Simulation summary

Cs₂PbO₃ (Cmcm) ((001)-plane biaxial strain: +1%) was studied in HSE06@PBE, where its calculated smallest direct gap equals 2.909 eV.
Within LAK, Mn₄AuZn₃ (P4/mmm) is found to have a density of states within about 0.2 eV of the Fermi level of 0.402 states/eV per atom, a spin polarisation near the Fermi level of -30.66 % and a largest spin moment on one atom of 4.033 μB.